Computed values

diffusion of Si along the fcc Rh Σ5 (310)[001] symmetric tilt GB by r2SCAN (remark: this method missed its lab check) => Em(Si_Rh–V_Rh) along [001] 0.84 eV, Em(Si_Rh–V_Rh) along [1-30] 0.95 eV